We ran r²SCAN+rVV10 shifted to the HSE06 gap on CePbTl₂S₄ (space group P2/m) and found that its long-wavelength refractive index is 2.96, its optical dielectric constant is 8.74, its refractive index at a wavelength of 589 nm is 3.18, its static electronic birefringence is 0.089, its Δn at 589 nm is 0.126 and its direct-transition absorption onset at α = 1 × 10⁴ cm⁻¹ is 1.30 eV.
When InPbS₂Br (space group P2₁/m) is calculated with r²SCAN+rVV10 shifted to the HSE06 gap, the long-wavelength refractive index is 2.49, the optical dielectric constant is 6.18, the refractive index at a wavelength of 589 nm is 2.67, the static electronic birefringence is 0.190, the Δn at 589 nm is 0.262 and the direct-transition absorption onset at α = 1 × 10⁴ cm⁻¹ is 3.01 eV.